Simulation summary

SnBiSbS₄, ultrathin sheet
functional: r2SCAN meta-GGA
remark: doubtful
conduction band minimum below the vacuum level: 5.13 eV